- H-capped Si(111) (one H per first-layer Si) functionalized with 7.8 I per nm² by displacement of H, recoil ejection of SiI from the surface, kick along the outward normal to the group SiI as a whole, which has 3 Si-Si bonds to the surface and whose Si lies 2.45 Å below the highest atom, 1.15 nm² cell at 0 K: r2SCAN molecular dynamics (remark: this method missed its lab check on differences between elements' cohesive energies; a weaker kick already tears the group apart; the threshold for a recoil of one of its atoms alone could be quite different) threshold recoil energy (at which the Si leaves as Si) 28.3 eV
- Si0.5Ge0.5(100)-(2×1), with one H on each dimer atom, then modified (H replaced by Cl: 1.6 per nm²), recoil ejection of SiCl from the surface, kick along the outward normal to the group SiCl as a whole, which has 3 Si-Ge bonds to the surface and whose Si lies 1.94 Å below the highest atom, 1.22 nm² cell at 0 K: r2SCAN molecular dynamics (remark: not checked against measurements; the threshold for a recoil of one of its atoms alone could be quite different) critical recoil energy 7.84 eV, ratio of threshold recoil energy to frozen-atom removal energy 1.34
- rearranged form of amorphous InGaZnO4 with OH, recoil ejection of OH from the surface, kick along the outward normal to the group OH as a whole, which has 2 O-Zn bonds to the surface and whose O lies 0.61 Å below the highest atom, 1.16 nm² cell at 0 K: r2SCAN molecular dynamics (remark: not checked against measurements; a learned potential made the glass; the threshold for a recoil of one of its atoms alone could be quite different) critical recoil energy 5.20 eV, ratio of threshold recoil energy to frozen-atom removal energy 1.06
- adsorbate-free ZnO(101̄0) (wurtzite), recoil ejection of O from the surface, kick 50° from the outward normal at a random open azimuth to the O atom, which has 3 O-Zn bonds to the surface and is outermost, 1.34 nm² cell at 0 K: r2SCAN molecular dynamics (remark: not checked against measurements; may be off, as the trajectory didn't conserve energy well; a weaker kick sends it skimming sideways, and might free it in the end) critical recoil energy 9.41 eV, ratio of threshold recoil energy to frozen-atom removal energy 1.51